Calculated properties

With HISS, we obtain for O_i point defect near the interface of a-ZrO2 on a-Al2O3 (4.9 Å into the amorphous Al2O3 from interface 1, bonded to 2 Al + 1 O at charge +2, bonded to 4 Al at charge -2) (remark: one site in one model; the same calculation in HSE06 missed its lab check) a +1/0 trap level above the valence band edge of amorphous ZrO2 of 1.67 eV.

With RPBE//rev-vdW-DF2, we obtain for the reaction 2 Co(acac)3(g) + 11 SiCl4(g) → Co2Si(s) + 10 SiCl2(g) + 9 C2H2(g) + 12 CO(g) + 24 HCl(g) (acac: acetylacetonate) (remark: this method missed its lab check, putting depositions too far uphill) a reaction energy (electronic) of 63.38 eV, a reaction free energy at 200 °C with each gas at 1 bar of 26.65 eV, a reaction free energy at 300 °C with each gas at 1 bar of 19.98 eV and a reaction free energy at 400 °C with each gas at 1 bar of 13.32 eV.

With a mean-field microkinetic model on r2SCAN+rVV10//rev-vdW-DF2 (worse than guessing on published processes), we obtain for CuCp(P(CH3)3)/H2O thermal ALD of Cu on Cu(111) (doses: 10 Pa for 2 s then 100 Pa for 10 s, with 5 s purges) (remark: this model missed its lab check; the precursor already loosens a ligand as it lands; the model has no sink for the precursor's carbon, so any that stays limits growth; saturation is unsure, as dense layers rebuild the surface; no growth of Cu; that may be false, as this functional puts deposition too far uphill) a net areal density of Cu atoms added per cycle at 100 °C of 0.00 atoms/nm² and a net areal density of Cu atoms added per cycle at 200 °C of 0.034 atoms/nm².

Calculations on Fe on Al's site in CuAu-ordered GaAlAs2 (P-4m2) (an ordered alloy) with HSE (remark: this method missed its lab check on levels) yield a ZPL energy for electron capture by the 0 charge state of 1.27 eV.

Calculations on the reaction Ir(acac)(CO)2* → Ir(CH3C(O)CC(CH3)O)(CO)2* + H* on Ir(211) precovered with 2.2 B per nm² (1.82 nm² cell, acac: acetylacetonate) with optB88-vdW//rev-vdW-DF2 (remark: the same calculation in rev-vdW-DF2 missed its lab check on clean surfaces' barriers; it binds differently on the clean surface) yield a transition-state destabilization relative to the clean surface, both energies referenced to the gas (positive = less stable) of 0.73 eV.

Calculations on a C atom (in C6H18N3Zr; bonded to 3 H and N; one of 6 alike) of reacted Zr(NMe2)4 (split into C6H18FN3Zr (with F from the slab, on O and Si) and C2H6N (on Si)) on α-cristobalite SiO2(101) with 4.9 F per nm² (coverage 0.61 per nm²) with PBEsol ΔSCF on r2SCAN+rVV10 geometries (remark: its lab check passed, but had no case like this; other products may be lower) yield a C 1s core ionization energy (relative to the vacuum level of the surface with no adsorbate, calibrated using one experimental peak) of 291.95 eV.

Calculations on the reaction O-H* + Ti(NMe2)4 → O-Ti(NMe2)3* + HNMe2 (first ligand exchange) on Ge(100)-(2×1) with 0.5 ML OH and 0.5 ML H, one of each per dimer, every OH on the same side of the dimer row (1.28 nm² cell) with r2SCAN+rVV10 yield a R(H-N) in the transition-state geometry, new bond of 1.24 angstrom, a R(Ti-O) in the transition-state geometry, new bond of 3.36 angstrom, a TS bond length of the O–H bond that is cleaved of 1.26 angstrom, a TS bond length of the Ti–N bond that is cleaved of 2.07 angstrom and a lower bound on the TS imaginary frequency of 507 cm⁻¹.

With rev-vdW-DF2, we obtain for the reaction Hf(MeCp)2(NH2)* → Hf(MeCp)2(NH)* + H* on Hf/N-terminated HfN(100) (remark: this method puts whole depositions too far uphill; an adsorbate's ring lies on the surface, and has nearly left its metal) a reaction energy with each species adsorbed separately of -0.59 eV.

Calculations on an ordered monolayer of the sulfonic acid C6H6O3S (R-SO3H → RSO3* + ½ H2, R = phenyl) on pristine Ag(111) (3.47 molecules per nm², 1 per cell) with rev-vdW-DF2 (remark: this kind of calculation missed its lab check; such tilts were far too large) yield a tilt angle of the tails relative to the surface normal of 2 degrees.

With r2SCAN molecular dynamics, we obtain for the recoil ejection of O from the surface of initially bare Al(100), then modified (added O: 0.8 per nm²) (kick along the outward normal to the O atom, which has 3 O-Al bonds to the surface and is outermost, 1.27 nm² cell at 0 K, one trajectory after a recoil of 9.129 eV) a ΔE_pot(t = 5.24 fs) of 1.11 eV, a ΔE_pot(t = 11.12 fs) of 3.44 eV, a ΔE_pot(t = 17.1 fs) of 5.21 eV, a ΔE_pot(t = 26.12 fs) of 6.27 eV, a ΔE_pot(t = 36.97 fs) of 6.87 eV and a ΔE_pot(t = 47.34 fs) of 7.30 eV.

Calculations on the Cl–F complex (Cl_{O}–F_{i}) in monoclinic zirconium dioxide (charge -1, spin 1/2, on the O site with 3 Zr at a mean 2.09 Å, about C1 symmetry, nucleus: F with 3 Zr at 2.14 to 2.56 Å and 1 O at 2.29 Å, part of the defect, 3.37 Å from the atom with the most spin) with r2SCAN on HSE06 geometries yield an atomic spin population (Voronoi partitioning) of 0.008 electrons.

With HSE06 on r2SCAN geometries, we obtain for an O atom (bonded to 4 In; 3.64 Å from the defect) at interstitial H (charge +1; as a hydroxyl; nearest metals In at 2.6 Å, Ga at 2.7 Å, In at 2.7 Å, In at 2.9 Å and In at 3.0 Å) in amorphous InGaZnO_x (In/Ga/Zn molar ratio 3/1/1) (remark: such values missed their lab check; a learned potential made the glass) an oxygen-17 quadrupolar coupling C_Q of -3.50 MHz.